DFT results

At the DFT-HSE06 level, a missing germanium atom near the interface of pseudomorphic Si0.75Ge0.25 on Si(001) (depth in Si0.75Ge0.25 = 3.4 Å relative to interface 1, first-shell neighbours 2×Ge, 2×Si) (remark: one site in one model; this method missed its lab check) shows an isotropic part of the 73Ge hyperfine tensor at the atom with the largest spin, charge state -1 of -151.1 MHz.
At the DFT-HSE06 level, a Ge dangling bond backed by two O and one Ge near the GeO2/Ge(001) interface (model 2) (1.2 Å into the a-GeO2 from interface 1) (remark: one site in one model; this method missed its lab check) shows an isotropic part of the 73Ge hyperfine tensor at the atom with the largest spin, charge state 0 of -306.3 MHz.
According to DFT-HSE06, a near-interface Ge dangling-bond defect backed by one Ge and two Si at SiO2 on relaxed Si0.5Ge0.5(001) (1.4 Å from interface 1 on the Si0.5Ge0.5 side) (remark: one site in one model; this method missed its lab check) has an isotropic part of the 73Ge hyperfine tensor at the atom with the largest spin, charge state 0 of -144.2 MHz.
According to DFT-HSE06, H_i near the SiO2/Si0.75Ge0.25(001) interface, Si0.75Ge0.25 coherently strained to Si (Si0.75Ge0.25 side of interface 1 at 8.3 Å, 1 Ge + 1 Si bonded (q = +1) and 1 Si bonded (q = -1)) (remark: one site in one model; this method missed its lab check) has an isotropic part of the 73Ge hyperfine tensor at the atom with the largest spin, charge state 0 of -67.5 MHz.